DFT results

| Crystal | Space group | observed | Functional | Total (electronic + ionic) dielectric constant |
|---|---|---|---|---|
| ZnGeP2 | #115 | ZnGeP2 (chalcopyrite, I-42d): static permittivity = 11.48 | r²SCAN | 12.7 |
| Ba3Ca2Ge2N6 | C2/c | - | r²SCAN | 19.7 |
| KZnP | #194 | - | r²SCAN | 10.3 |
| C4H7N8NaO3 | P-1 | - | r2SCAN and r2SCAN+rVV10 | 4.4 |
| Ca2MgSe3 | #71 | - | r²SCAN | 24.1 |
| La3ZnAlS7 | P63 | - | r²SCAN | 15.3 |
| alpha-CrPO4 | - | - | r2SCAN+U and HSE06 | 6.2 |
| Ag3P2O7 | #74 | - | PBEsol+U | 10.2 |
| Cd2TeS | R3m | - | r2SCAN and r2SCAN+rVV10 | 10.5 |
| C14H24Cl12MnN8Nb6 | #225 | - | r2SCAN+rVV10 and HSE06 | 4.6 |
| alpha-SnS | Pnma | static permittivity = 32 (orthorhombic, distorted NaCl) | r2SCAN and r2SCAN+rVV10 | 27.6 |
| NiCoP4O12 | #15 | - | r2SCAN+U and HSE06 | 5.6 |
| Co3MnTe4 | #215 | - | r2SCAN+U and PBEsol+U | 12.7 |
| NaScGe2O6 | #15 | - | r²SCAN | 9.3 |
| Ta2Ni3Se8 | #55 | - | r²SCAN | 16.3 |
| Ag2BiO3 | #34 | - | r²SCAN | 21.2 |
| Hg3BeTe4 | #121 | - | r2SCAN and r2SCAN+rVV10 | 19.2 |
| BaAgNiF6 | #5 | - | r2SCAN+U and HSE06 | 9.0 |
| Sc4Ti3O12 | #2 | - | r²SCAN | 30.5 |
| AuAlS2 | R-3m | - | r²SCAN | 9.7 |
| K2C6O4Br2·2H2O | P21/c | - | r2SCAN and r2SCAN+rVV10 | 5.8 |
| Mn2AlCr3Se8 | #166 | - | r2SCAN and HSE06 | 11.0 |
| Ga2Te5 | #87 | - | r2SCAN and r2SCAN+rVV10 | 21.9 |
| TlNO2 | #152 | - | r²SCAN | 22.4 |